1. low quartz (SiO$_2$), germanium–lithium complex (Ge$_\text{Si}$–Li$_\text{i}$), charge -1, atom: O with 1 Si at 1.59 Å, 1 Li at 1.92 Å and 1 Ge at 1.94 Å, 1.7 Å from the defect: r2SCAN ΔSCF (remark: such values missed their lab check) O 1s core-level shift relative to the perfect crystal -2.43 eV, initial-state component of the oxygen 1s XPS chemical shift, referenced to the defect-free host -1.80 eV, final-state relaxation contribution to the O 1s BE shift from the perfect-lattice value -0.63 eV